## the gas-phase reaction Zr(NMe2)4(SMe2) → Zr(NMe2)4 + Me2S
PBE0-D3(BJ) results
Zr-S distance to the leaving ligand in the reactant: 2.950 Å
total Wiberg-Mayer bond order to the leaving ligand: 0.22
relaxed force constant of the bond that breaks: 29 N/m
Bader charge on the leaving ligand in the reactant: 0.04 e
electronic dissociation energy to unrelaxed fragments: 71 kJ/mol

## the gas-phase reaction ZrCl3(SH) → ZrCl3 + SH
PBE0-D3(BJ) results
Zr-S distance to the leaving ligand in the reactant: 2.412 Å
total Wiberg-Mayer bond order to the leaving ligand: 1.12
relaxed force constant of the bond that breaks: 206 N/m
Bader charge on the leaving ligand in the reactant: -0.50 e
electronic dissociation energy to unrelaxed fragments: 385 kJ/mol